Simulation summary

We ran DFT (PBEsol) on AlSn (P3m1) (remark: doubtful) and found that its mean Fermi velocity is 10.09 10⁵ m/s.

We ran DFT (PBEsol) on Zr3Mo3Si2 (R32, no. 155) (-1% biaxial strain in the (0001) plane) and found that its volume is 16.4 Å³ per atom.

We ran PBE+D3(BJ) on PtSTe (P6_3mc, no. 186) and found that its formation energy is -0.03 eV per atom.

When ScAlIn2N4 (P2/m, no. 10) (-1% biaxial strain in the (001) plane) is calculated with DFT (PBEsol), the energy relative to the unstrained cell is 3.309 meV/atom and the mean in-plane stress, positive in tension is -4.601 GPa.

We ran DFT (PBEsol) on titanium nitride (on the lattice of ZrN) and found that its bulk modulus is 84 GPa. When unstrained TiN (rock-salt, Fm-3m) is measured, the bulk modulus is 318 GPa.

When GeSi2N4 (R3m, no. 160) is calculated with HSE03, the computed smallest direct gap is 3.638 eV.

We ran hybrid DFT (HSE06) on a sheet of BiSbSeTe2 (remark: doubtful) and found that its electron affinity is 4.52 eV.

When Cr2AlNbSe6 (R3) is calculated with DFT (r2SCAN), the computed band gap is 0.00 eV.